Calculated properties

CaPbF6 (R-3) was studied in DFT-PBEsol (remark: doubtful: it relaxed to a cell whose proportions differ from the given one's by over 8%), where its average volume per atom equals 18.5 A^3/atom.

InAl4Sb5 (I-4) was studied in DFT-PBEsol (remark: doubtful), where its static relative permittivity equals 14.3.

Zn$_5$GaAg (P4/mmm) was studied in DFT-HSE06 (remark: doubtful), where its near-Fermi-level density of states (DOS, window half-width ≈ 0.2 eV) equals 0.270 states/eV per atom.

Zn2Sn2P3As (C2) was studied in HISS, where its average volume per atom equals 23.0 A^3/atom.

Within r²SCAN+D3(BJ), Zn$_2$Ag$_2$LaMg (P$\bar{3}$m1) is found to have an enthalpy of formation of -0.24 eV/atom.

wurtzite InSb (P63mc) was studied in PET-OMat-S (machine-learned potential), where its lowest optical-branch frequency at the BZ center (negative for an imaginary mode) equals 31.08 cm-1.

Within DFT-HSE06, TaAg$_3$SSe$_3$ (R3m) is found to have a calculated E$_g$^dir of 3.083 eV.

HfZrIn (P4/nmm) was studied in rMS-RPBEl, where its enthalpy of formation equals -0.18 eV/atom.

Zr$_2$CAs (P6$_3$/mmc) was studied in SevenNet-l3i5 (machine-learned potential), where its elastic tensor component C$_{44}$ equals 96.30 GPa, its ν$_H$ equals 0.288, its polycrystalline longitudinal sound velocity equals 6.084 km/s, its transverse wave speed c$_T$ in a polycrystalline solid equals 3.318 km/s and its Θ$_D$ (elastic) equals 432.5 K.

Within DD-r²SCANH, barium metatantalate (P$\bar{3}$1m) (+1.6% biaxial strain in the (0001) plane) is found to have a calculated E$_g$^dir of 6.776 eV. In experiments on unstrained BaTa2O6 (tetragonal, P4/mbm), the band gap is 3.8 eV.

SrMgNI (P-6m2) was studied in PET-OMat-S (machine-learned potential), where its average volume per atom equals 22.3 A^3/atom.

Zn2AsBr (P-4m2) was studied in PET-OMAD-S (machine-learned potential), where its average volume per atom equals 24.3 A^3/atom.